Computed values

At the detailed balance with unit sticking on r2SCAN+rVV10//rev-vdW-DF2 level, CH₂CHCCH* on Ru(10-11) (remark: the same calculation in rev-vdW-DF2 missed its lab check on binding energies) shows a log10 of the thermal desorption rate constant k_des in s⁻¹ at 200 °C of -30.7, a log10 of the thermal desorption rate constant k_des in s⁻¹ at 300 °C of -22.0 and a log10 of the thermal desorption rate constant k_des in s⁻¹ at 400 °C of -15.9.